First-principles data

BaBiPO6 [P312]; HSE06; conduction-band effective mass: 0.52 m_0
potassium hexabromoplatinate(IV) [P4/mnc, #128]; rSCAN (remark: doubtful); conduction-band effective mass: 0.68 m_0
C3H3IO2 [Cmce, #64], pressure: 1 GPa; r2SCAN+D3(BJ); conduction-band effective mass: 1.82 m_0
germanium disulfide [I-42d, #122]; HSE06; conduction-band effective mass: 0.74 m_0
fcc krypton [Fm-3m, #225]; r2SCAN+D3(BJ); conduction-band effective mass: 0.47 m_0 [expt.: electron mass 0.5 m_e (solid, from Wannier series of methyl iodide impurity, impurity absorption spectra)]
CS14 [R-3m], at 2 GPa; optB88-vdW (remark: doubtful); conduction-band effective mass: 0.49 m_0
CdI2-type nickel dioxide, +1.6% strain along [1-100], no Poisson relaxation; r2SCAN+D3(BJ) (remark: doubtful); conduction-band effective mass: 0.85 m_0
W4SeTe7 [Pm], +1.6% uniaxial strain along [100]; r2SCAN+rVV10; conduction-band effective mass: 0.51 m_0
Tl2YBiS4 [P2/m]; LDA; conduction-band effective mass: 0.24 m_0
Pb5Se2I6 [C2/m, #12], constrained to the Pb5S2I6 lattice; SCAN; conduction-band effective mass: 0.44 m_0
Ga4BP5 [R3m], at 3 GPa; r2SCAN+D3(BJ); conduction-band effective mass: 0.25 m_0
Cs2CuAuCl6 [I4/mmm]; PBEsol (remark: doubtful); conduction-band effective mass: 0.22 m_0
CaGe2Te3 [Immm]; TASK (remark: doubtful); conduction-band effective mass: 0.11 m_0
BiPbF7 [P-1, #2]; LDA; conduction-band effective mass: 0.93 m_0
Sn2AlTaO6 [R-3, #148], constrained to the Ge2AlTaO6 lattice; rev-vdW-DF2; conduction-band effective mass: 1.02 m_0
BeLi2SiTe4 [I-42m, #121]; PBEsol; conduction-band effective mass: 0.28 m_0
ZnTe [P6422], at 6 GPa; HSE06; conduction-band effective mass: 0.24 m_0 [expt.: ZnTe (cubic, F-43m) at ambient pressure: electron mass 0.122 m_e]
ZnHgSSe [P3m1], -3% biaxial strain in the (10-10) plane; HSE06; conduction-band effective mass: 0.11 m_0
C6H6N2OSe2 [P21]; HSE06+D3(BJ) (remark: doubtful); conduction-band effective mass: 5.37 m_0
Y2C3N6 [C2/m, #12], +1.2% isotropic strain within the (001) plane; r²SCAN; conduction-band effective mass: 0.79 m_0
HfSnPt2S8 [C2/c]; r²SCAN (remark: doubtful); conduction-band effective mass: 0.47 m_0
CaHfPb2O6 [P4mm, #99]; LDA+U; conduction-band effective mass: 0.30 m_0
CdAl4Sb4Se [R3m]; PBEsol; conduction-band effective mass: 0.10 m_0
Ga2Al2NP3 [Cm, #8], +1% isotropic strain within the (100) plane; PBEsol; conduction-band effective mass: 0.33 m_0